According to RPBE-D3//r2SCAN+rVV10, GeCl4 on Si(100)-(2×1) with each dimer atom capped by a single H (coverage 0.85 per nm², reacted: split into GeCl3 (on Si) and Cl (on Si), 1 Ge-Cl bond opened) (remark: not checked against measurements; other products may be lower) has a reactive adsorption energy E_ads vs. gas-phase adsorbate (more negative = stronger binding) of -0.79 eV.
At the HSE06-D3//r2SCAN+rVV10 level, the XeF2 adsorption complex on OH-covered amorphous HfO2, with 6.7 OH groups/nm² (coverage 0.84 per nm², reacted: split into Xe (unbound) and 2 × F (on Hf), 2 Xe-F bonds opened) (remark: not checked against measurements; one small patch, and a learned potential made the glass; other products may be lower) shows a reactive adsorption energy E_ads vs. gas-phase adsorbate (more negative = stronger binding) of -3.04 eV.
According to rev-vdW-DF2//r2SCAN+rVV10, adsorbed TaBr5 on hydroxylated alpha-Al2O3(0001), 15.3 bridging OH/nm² (coverage 0.73 per nm², reacted: TaOHBr5 (with OH from the surface, unbound)) (remark: not checked against measurements; other products may be lower) has a reactive adsorption energy E_ads vs. gas-phase adsorbate (more negative = stronger binding) of -1.19 eV.
According to rev-vdW-DF2//r2SCAN+rVV10, HCl(ads) on bare β-phase Si3N4(10-10) (coverage 0.76 per nm², reacted: split into Cl (on Si) and H (on N), 1 Cl-H bond opened) (remark: not checked against measurements; other products may be lower) has a reactive adsorption energy E_ads vs. gas-phase adsorbate (more negative = stronger binding) of -3.98 eV.
According to rev-vdW-DF2, SF4 adsorbed on bare Co(0001) (coverage 1.19 per nm², reacted: split into SF2 (on Co) and 2 × F (on Co), 2 S-F bonds opened) (remark: the same calculation in r2SCAN+rVV10 missed its lab check; other products may be lower) has a reactive adsorption energy E_ads vs. gas-phase adsorbate (more negative = stronger binding) of -3.45 eV.
At the rev-vdW-DF2 level, MgCp2 adsorbed on bare Rh(111) (coverage 1.01 per nm², reacted: split into MgC5H5 (on Rh) and C5H5 (on Rh), 5 Mg-C bonds opened) (remark: the same calculation in r2SCAN+rVV10 missed its lab check; other products may be lower) shows a reactive adsorption energy E_ads vs. gas-phase adsorbate (more negative = stronger binding) of -3.55 eV.
According to rev-vdW-DF2//r2SCAN+rVV10, HCOOH on amorphous SiO2 with 4.1 Si-CH3 groups/nm² (coverage 0.69 per nm², reacted: C2H5O2 (with CH3 from the surface, on Si)) (remark: not checked against measurements; one small patch, and a learned potential made the glass; other products may be lower) has a reactive adsorption energy E_ads vs. gas-phase adsorbate (more negative = stronger binding) of -1.03 eV.
According to r2SCAN+rVV10, HfCp(NMe2)3 adsorbed on Ge(100)-(2×1), with one Cl on each dimer atom (coverage 0.78 per nm², reacted: split into HfC9H17N2Cl (with Cl from the surface, unbound) and C2H6N (on Ge), 1 Hf-N bond opened) (remark: not checked against measurements; other products may be lower) has a reactive adsorption energy E_ads vs. gas-phase adsorbate (more negative = stronger binding) of -1.46 eV.
According to vdW-DF2, SiMe2Cl2 adsorbed on bare cubic TaN(100), distorted (coverage 0.65 per nm², reacted: split into SiC2H6Cl (on Ta) and Cl (on Ta), 1 Si-Cl bond opened) (remark: the same calculation in r2SCAN+rVV10 missed its lab check; the thin slab distorts; the surface is metastable, as it has a lower form; other products may be lower) has a reactive adsorption energy E_ads vs. gas-phase adsorbate (more negative = stronger binding) of -2.43 eV.
At the rev-vdW-DF2//r2SCAN+rVV10 level, Ga(NMe2)3 adsorbed on bare β-Ga2O3(010) (coverage 0.73 per nm², reacted: split into GaC4H12N2 (on Ga and O) and C2H6N (on Ga), 1 Ga-N bond opened) (remark: not checked against measurements; counts from the monomer, though the vapour can be largely dimers; the surface is metastable, as it has a lower form; other products may be lower) shows a reactive adsorption energy E_ads vs. gas-phase adsorbate (more negative = stronger binding) of -4.46 eV.
At the RPBE-D3//r2SCAN+rVV10 level, MoO2Cl2 on the clean bixbyite In2O3(111) surface (coverage 0.56 per nm², reacted: split into MoO2Cl (on In and O) and Cl (on In), 1 Mo-Cl bond opened) (remark: not checked against measurements; other products may be lower) shows a reactive adsorption energy E_ads vs. gas-phase adsorbate (more negative = stronger binding) of -2.70 eV.
At the HSE06-D3//r2SCAN+rVV10 level, AlEt3 adsorbed on bare Si0.5Ge0.5(100), with buckled dimers (p(2×2)) (coverage 0.82 per nm², reacted: split into AlC4H10 (on Ge) and C2H5 (on Si), 1 Al-C bond opened) (remark: the same calculation in r2SCAN+rVV10 missed its lab check; one random arrangement of the alloy; counts from the monomer, though the vapour can be largely dimers; other products may be lower) shows a reactive adsorption energy E_ads vs. gas-phase adsorbate (more negative = stronger binding) of -2.95 eV.
At the r2SCAN+rVV10 level, Cl2 adsorbed on TiN(111), with a full layer of O in the places of the next N, and H on one O in three (coverage 1.08 per nm², reacted: split into 2 × Cl (on Ti), 1 Cl-Cl bond opened) (remark: not checked against measurements; an idealized termination; other products may be lower) shows a reactive adsorption energy E_ads vs. gas-phase adsorbate (more negative = stronger binding) of -3.96 eV.
At the r2SCAN+rVV10 level, Cr(CO)6 on the bare tungsten (110) surface (coverage 0.88 per nm², reacted: split into CrC5O5 (on W) and CO (on W), 1 Cr-C bond opened) (remark: this method missed its lab check; other products may be lower) shows a reactive adsorption energy E_ads vs. gas-phase adsorbate (more negative = stronger binding) of -5.76 eV.
At the RPBE-D3//r2SCAN+rVV10 level, SF4-adsorbed hydroxylated anatase TiO2 (001) surface, 4.7 terminal OH groups/nm² (coverage 0.78 per nm², reacted: split into SF2 (on O) and 2 × F (on Ti), 2 S-F bonds opened) (remark: not checked against measurements; the real surface's reconstruction is left out; other products may be lower) shows a reactive adsorption energy E_ads vs. gas-phase adsorbate (more negative = stronger binding) of -1.95 eV.
At the HSE06-D3//r2SCAN+rVV10 level, HBr on clean monoclinic ZrO2(-111) (coverage 0.75 per nm², reacted: split into Br (on Zr) and H (on O), 1 Br-H bond opened) (remark: not checked against measurements; other products may be lower) shows a reactive adsorption energy E_ads vs. gas-phase adsorbate (more negative = stronger binding) of -2.34 eV.
At the ωB97M-V//r2SCAN+rVV10 level, CO2 adsorbed on hydroxylated wurtzite ZnO(10-10), with 3.0 terminal OH, 3.0 bridging OH and 3.0 H2O per nm² (coverage 0.75 per nm², reacted: CHO3 (with OH from the surface, on Zn)) (remark: not checked against measurements; other products may be lower) shows a reactive adsorption energy E_ads vs. gas-phase adsorbate (more negative = stronger binding) of -0.59 eV.
At the r2SCAN+rVV10 level, AlMe3 adsorbed on fluorinated rutile GeO2(110), with 5.6 terminal F and 5.6 bridging F per nm² (coverage 0.93 per nm², reacted: split into AlCH3 (on F and O) and C2H6 (unbound), 2 Al-C bonds opened and 1 C-C bond formed) (remark: not checked against measurements; electrons probably enter the slab's conduction band, so it's sensitive to the cell and method; depends on the slab's thickness; counts from the monomer, though the vapour can be largely dimers) shows a reactive adsorption energy E_ads vs. gas-phase adsorbate (more negative = stronger binding) of -2.15 eV.
According to vdW-DF2, Sn(OtBu)4 adsorbed on bare Cu(111) (coverage 0.67 per nm², reacted: split into SnC12H27O3 (on Cu) and C4H9O (on Cu), 1 Sn-O bond opened) (remark: the same calculation in r2SCAN+rVV10 missed its lab check; other products may be lower) has a reactive adsorption energy E_ads vs. gas-phase adsorbate (more negative = stronger binding) of -2.19 eV.
At the RPBE-D3//r2SCAN+rVV10 level, SiCl4 adsorbed on bare bixbyite Y2O3(111) (coverage 0.52 per nm², reacted: split into SiCl3 (on O) and Cl (on Y), 1 Si-Cl bond opened) (remark: not checked against measurements; other products may be lower) shows a reactive adsorption energy E_ads vs. gas-phase adsorbate (more negative = stronger binding) of -3.47 eV.
At the r2SCAN+rVV10 level, MoCl5 adsorbed on the clean Cu2O(111) surface (coverage 0.81 per nm², reacted: split into MoOCl3 (with O from the surface, on Cu and O) and 2 × Cl (on Cu), 2 Mo-Cl bonds opened) (remark: not checked against measurements; the surface is metastable, as it has a lower form; other products may be lower) shows a reactive adsorption energy E_ads vs. gas-phase adsorbate (more negative = stronger binding) of -5.21 eV.
At the RPBE-D3//r2SCAN+rVV10 level, HCl adsorbed on bare diamond(100), with symmetric dimers (2×1) (coverage 0.99 per nm², reacted: split into Cl (on C) and H (on C), 1 Cl-H bond opened) (remark: the same calculation in r2SCAN+rVV10 missed its lab check; other products may be lower) shows a reactive adsorption energy E_ads vs. gas-phase adsorbate (more negative = stronger binding) of -2.43 eV.
According to r2SCAN+rVV10, ZnEt2 adsorbed on bare GaN(10-10) (coverage 0.55 per nm², reacted: split into ZnC2H5 (on N) and C2H5 (on Ga), 1 Zn-C bond opened) (remark: not checked against measurements; other products may be lower) has a reactive adsorption energy E_ads vs. gas-phase adsorbate (more negative = stronger binding) of -2.83 eV.
According to RPBE-D3//r2SCAN+rVV10, acetylacetone (enol) adsorbed on bare rutile SnO2(110) (coverage 0.78 per nm², reacted: split into C5H7O2 (on Sn) and H (on O), 1 O-H bond opened) (remark: depends on the slab's thickness; other products may be lower) has a reactive adsorption energy E_ads vs. gas-phase adsorbate (more negative = stronger binding) of -2.28 eV.